{"formula": "trigonal Ta2C(01-11) on top of tetragonal MgGeAs2(100)", "xc": "r2SCAN+rVV10", "remark": "this method failed a lab check: work of separation", "work of separation [J/m²]": 2.33}
{"formula": "B2 Be3 Li2 O8 Zn1", "sg": "P-4, No. 81", "xc": "r²SCAN", "strain at the best match to Ge(001) that keeps its symmetry [%]": 0.3, "smallest cell that fits Ge(001) within 2% [Å²]": 16, "strain at the best simple match to Ge(001) that keeps its symmetry [%]": 0.3, "strain at the best simple match to Ge(001) [%]": 0.3}
{"formula": "orthorhombic CdP2(100) on top of orthorhombic ZnAs(010), fit 2", "xc": "r2SCAN+rVV10", "work of separation [J/m²]": 0.604, "shortest distance across [Å]": 2.41, "interface dipole [eV]": -0.503}
{"formula": "hexagonal BeO(10-10) on top of orthorhombic Ge2ON2(010)", "xc": "r2SCAN+rVV10", "work of separation [J/m²]": 1.35, "shortest distance across [Å]": 1.74, "interface dipole [eV]": -0.934}
{"formula": "cubic SrF2(110) on top of orthorhombic SrBi2Ta2O9(110)", "xc": "r2SCAN+rVV10 with HSE06 band edges", "valence offset (film less substrate) [eV]": -2.73, "conduction offset (film less substrate) [eV]": 2.61}
{"formula": "cubic HfO2(110) on top of monoclinic Ta2O5(100)", "xc": "r2SCAN+rVV10 with HSE06 band edges", "valence offset (film less substrate) [eV]": -0.147, "conduction offset (film less substrate) [eV]": 0.599}
{"formula": "Cd3 F7 Sb3 Sr5", "sg": "P4/nmm, No. 129", "xc": "r2SCAN+rVV10", "volume [Å³/atom]": 21}
{"formula": "trigonal CaO2H2(0001) on top of hexagonal Ca5P3O12F(0001)", "xc": "r2SCAN+rVV10 with HSE06 band edges", "valence offset (film less substrate) [eV]": -0.147, "conduction offset (film less substrate) [eV]": -1.55}
{"formula": "chalcopyrite CuBS2", "xc": "r²SCAN", "shear modulus [GPa]": 69, "Young's modulus [GPa]": 175}
{"formula": "cubic CdF2(111) on top of cubic CaF2(111)", "xc": "r2SCAN+rVV10", "work of separation [J/m²]": 1.25, "shortest distance across [Å]": 2.32, "interface dipole [eV]": 0.195}
{"formula": "Br1 La2 N1", "sg": "R-3m, No. 166", "xc": "r2SCAN+rVV10", "bulk modulus [GPa]": 75}
{"formula": "Ca5Si3 on a SiGe(001) substrate", "xc": "r²SCAN", "interface energy [J/m²]": 0.00135}